Crystal	Space group	System	Theory	Remark	Density of states within about 0.2 eV of the Fermi energy [states/eV per atom]
hexagonal CoNi3	#187	under biaxial strain of +1.5% in the (0001) plane	LDA	doubtful: the average over energy may be far from the value at the Fermi level itself, and can even change the other way	1.401